{"formula": "HfSi(210) surface reaction SiClF2* → SiClF* + F* (Si-terminated slab, cell edges b < c < a)", "xc": "rev-vdW-DF2", "F-Si distance in the transition state (breaking bond) [Å]": 2.44, "magnitude of the transition state's imaginary frequency (rigid slab) [cm-1]": 135, "net Bader charge on the adsorbate in the transition state [e]": -0.98, "zero-point correction to the forward barrier [eV]": -0.02}